DFT results

r²SCAN+rVV10 predicts that YBiTeSe2 in R3m has a magnetization M of 0.00 Bohr magnetons per atom.
r²SCAN+rVV10 gives CsTlF3 in C2/m a magnetization M of 0.00 Bohr magnetons per atom.
r²SCAN gives La3V2N6 (lanthanum vanadium nitride) in I4/mmm a magnetization M of 0.00 Bohr magnetons per atom.
r²SCAN gives Sc3CoPd2Al3 in P-62m a magnetization M of 0.13 Bohr magnetons per atom.
r²SCAN+U gives NaNiBO3 in C2/c a magnetization M of 0.00 Bohr magnetons per atom.
GGA-PBE gives tetragonal WSi2 in I4/mmm a magnetization M of 0.00 Bohr magnetons per atom.
HSE gives Li2SiP2 in I-42d a magnetization M of 0.00 Bohr magnetons per atom.
r²SCAN+D4 predicts that trigonal Bi2Ge2Te5 has a magnetization M of 0.00 Bohr magnetons per atom.